{"compound": "a-InGaZnO4 obtained at a quenching rate of 270 K ps⁻¹", "system": "O atom (bonded to 1 In, 1 Ga and 2 Zn; 2.98 Å from the defect) at an O vacancy holding two H (charge +2; as one H on metal and a hydroxyl; the missing O was bonded to 2 Ga and 1 Zn; nearest metals Ga at 1.8 Å, Zn at 1.9 Å, Ga at 2.4 Å, In at 2.8 Å and Zn at 3.6 Å)", "method": "r2SCAN meta-GGA", "remark": "such values missed their lab check; a learned potential made the glass; includes a lasting rearrangement of the glass", "¹⁷O quadrupolar coupling constant C_Q [MHz]": -3.45, "electric-field-gradient (EFG) asymmetry η": 0.34}